{"compound": "reaction Mo((CH3)3CN)2(N(CH3)2)2* → Mo((CH3)3CN)2(N(CH3)2)* + N(CH3)2* on Mo(110) precovered with 9.1 NH per nm²", "system": "A = 1.75 nm²", "method": "harmonic transition-state theory on r2SCAN+rVV10//rev-vdW-DF2", "remark": "the same calculation in rev-vdW-DF2 missed its lab check on clean surfaces' barriers; the layer rearranges into a higher form than its reference, and a lower one may exist; may be too fast, as any rise to the separated fragments isn't counted", "log10(sr) at 300 °C, with sr the reactive sticking coefficient without blocking by the layer": -6.3}